Calculated properties

HfZrO4 (Pc), Si on Hf's site next to Ta on Hf's site, polar orthorhombic phase, Hf and Zr in alternate (001) planes, charge +1, atom: Si with 4 O at 1.65 to 1.70 Å, part of the defect; PBEsol ΔSCF on r2SCAN geometries (remark: such values missed their lab check; the frozen core may make Si's shifts 10 to 20% too large); core-level Si 2p binding-energy shift (relative to Si on Hf's site at charge 0) -0.05 eV
SiO₂/Si₃N₄ stack, Si atom (bonded to 3 N at 1.67 to 1.70 Å and 1 Se at 2.72 Å; bonded to the added Se; 5.8 Å into the amorphous Si3N4 from the other interface) at an N dangling bond (backed by two Si) with Se in place of the N (charge +2; 5.3 Å into the amorphous Si3N4 from the interface) in a stack; HSE06 ΔSCF (remark: atoms' shifts narrowly missed their lab check; one small model of the interface; the frozen core made Si's shifts 12% too large in test molecules); core-level Si 2p binding-energy shift (relative to the mean line inside the amorphous Si3N4 without the defect) 2.02 eV
amorphous SiO2 between TiN(001) electrodes with 1.7 more O per nm², Si atom (bonded to 2 O at 1.63 to 1.70 Å and 2 N at 1.64 to 1.76 Å; bonded to the added N; 2.1 Å into the amorphous SiO2 from the electrode's outer plane) at N on O's site (1.9 Å into the amorphous SiO2 from the electrode's outer plane) in a stack; PBEsol ΔSCF on r2SCAN geometries (remark: atoms' shifts narrowly missed their lab check; one small model of the interface; the frozen core made Si's shifts 12% too large in test molecules); core-level Si 2p binding-energy shift (relative to the same atom without the defect) -0.95 eV; initial-state part of the Si 2p shift (relative to the same atom without the defect) -0.81 eV; final-state (screening) part of the Si 2p shift (relative to the same atom without the defect) -0.14 eV
diamond cubic Si (Fd-3m, #227), Pt_Si–Naᵢ pair, charge +1, atom: Si with 3 Si at 2.30 to 2.51 Å, 1 Pt at 2.39 Å and 1 Na at 2.58 Å, 2.4 Å from the defect; HSE06 ΔSCF on r2SCAN geometries (remark: such values missed their lab check; the ground state's spin is unsure; one k-point can split like atoms by about 0.3 eV; the frozen core may make Si's shifts 10 to 20% too large); core-level Si 2p binding-energy shift (relative to the perfect crystal) 0.48 eV